Q: What does r²SCAN+rVV10 give for an isolated slab with 8 metal-atom layers built from bulk ferroelectric Pca21 ZrO2 in the (101) orientation (polar axis along c, bare slab, optimized in-plane lattice constants, areas and face labels from the as-cut cell and its polarization) (remark: this method missed its lab check; the film left that phase as it relaxed, and what it became depends on the search)?
A: The relaxation of the metal-layer spacing d_1,2 compared with the bulk crystal (first layer on the positive side of the polarization) is -28.3 %, the relaxation of the metal-layer spacing d_2,3 compared with the bulk crystal (first layer on the positive side of the polarization) is 21.2 %, the relaxation of the metal-layer spacing d_3,4 compared with the bulk crystal (first layer on the positive side of the polarization) is -17.8 %, the relaxation of the metal-layer spacing d_4,5 compared with the bulk crystal (first layer on the positive side of the polarization) is 15.9 %, the relaxation of the metal-layer spacing d_5,6 compared with the bulk crystal (first layer on the positive side of the polarization) is -17.8 % and the relaxation of the metal-layer spacing d_6,7 compared with the bulk crystal (first layer on the positive side of the polarization) is 21.2 %.

Task: estimate the r²SCAN+rVV10 result for an isolated slab with 3 metal-atom layers built from bulk ferroelectric Pca21 Hf0.5Zr0.5O2 in the (111) orientation (polarization along c, alternating Hf and Zr planes, 4 O per 45 Å² cell on each surface replaced by 2 F each) (remark: not checked against measurements; it may have no barrier to the lower form; only metastable).
Answer: relaxation of the metal-layer spacing d_1,2 compared with the bulk crystal (first layer on the positive side of the polarization) 8.3 % and relaxation of the metal-layer spacing d_2,3 compared with the bulk crystal (first layer on the positive side of the polarization) 4.9 %

Task: estimate the r²SCAN+rVV10 result for an isolated slab with 6 metal-atom layers built from bulk ferroelectric Pca21 HfO2 in the (001) orientation (polar c axis, 3 H2O adsorbed on each surface per 26 Å² cell, surfaces labeled by the as-cut polarization) (remark: not checked against measurements; the film left that phase as it relaxed, and what it became depends on the search).
Answer: relaxation of the metal-layer spacing d_1,2 compared with the bulk crystal (first layer on the positive side of the polarization) 10.2 %, relaxation of the metal-layer spacing d_2,3 compared with the bulk crystal (first layer on the positive side of the polarization) -7.8 %, relaxation of the metal-layer spacing d_3,4 compared with the bulk crystal (first layer on the positive side of the polarization) 11.6 %, relaxation of the metal-layer spacing d_4,5 compared with the bulk crystal (first layer on the positive side of the polarization) -7.7 % and relaxation of the metal-layer spacing d_5,6 compared with the bulk crystal (first layer on the positive side of the polarization) 10.2 %